Simulation summary

amorphous SiO2 surface with an OH density of 4.1 nm⁻², reaction O-H* + Hf(MeCp)2Me(OMe) → O-Hf(MeCp)2Me* + MeOH (Hf(MeCp)2Me(OMe) = methoxo(methyl)bis(methylcyclopentadienyl)hafnium) at a full inhibitor layer of acetic acid (bound by AcOH + OH* → C2H3O2* + H2O; 3.4 per nm²), lateral cell area: 1.45 nm²; r²SCAN+rVV10 (remark: not checked against measurements; a spectator ligand has slipped on or left its metal; from a constrained structure, not a true saddle; one patch of a glass that a learned potential made; the slab has a lower form); energy of the transition state with respect to the separated reactants: 1.14 eV; activation barrier from the adsorbed state: 2.01 eV; shift of the transition-state energy by the inhibitor, inhibited less uninhibited surface, each at its best site: 1.95 eV